Q: What does r²SCAN ΔSCF on r²SCAN+rVV10 geometries give for a surface Pt atom (bonded to 9 Pt, and to C and Mo of the adsorbate; 0.1 Å above the adsorbate-free surface's top heavy atom; one of 2 alike) beside reacted Mo(CO)6 (split into C5MoO5 (on Pt) and CO (on Pt)) on clean (111) surface of platinum (coverage 0.94 × 10¹⁴ cm⁻²) (remark: its lab check passed, but had no case like this; other products may be lower)?
A: The core-level Pt 4f7/2 binding energy (from the Fermi level, calibrated to one measured line) is 71.38 eV, the core-level Pt 4f7/2 binding-energy shift (relative to the substrate's own line) is 0.32 eV, the initial-state part of the Pt 4f7/2 shift (relative to the substrate's own line) is 0.13 eV and the final-state (screening) part of the Pt 4f7/2 shift (relative to the substrate's own line) is 0.19 eV.